{"formula": "Al3NP2", "sg": "P3m1, No. 156", "xc": "DFT-LDA", "elastic constant C44 [GPa]": 46.11, "Poisson's ratio (Hill average)": 0.283, "Vickers hardness (empirical estimate) [GPa]": 8.005, "longitudinal speed of sound in a polycrystal [km/s]": 8.146, "transverse speed of sound in a polycrystal [km/s]": 4.480, "elastic Debye temperature [K]": 584.7}
{"formula": "Sc3Ga3WO12", "sg": "R3, No. 146", "xc": "PET-MAD-S 1.6+D3(BJ) (machine-learned potential)", "elastic constant C44 [GPa]": 88.25, "Poisson's ratio (Hill average)": 0.302, "longitudinal speed of sound in a polycrystal [km/s]": 6.720, "transverse speed of sound in a polycrystal [km/s]": 3.577, "elastic Debye temperature [K]": 539.1}
{"formula": "TaMoCo6", "sg": "P4/mmm, No. 123", "xc": "EAM (force field)", "elastic constant C44 [GPa]": 111.9, "Poisson's ratio (Hill average)": 0.366, "longitudinal speed of sound in a polycrystal [km/s]": 4.937, "transverse speed of sound in a polycrystal [km/s]": 2.269, "elastic Debye temperature [K]": 329.8}
{"formula": "BAlN2", "sg": "P-4m2, No. 115", "xc": "PET-MAD-S 1.6 (machine-learned potential)", "elastic constant C44 [GPa]": 218.9}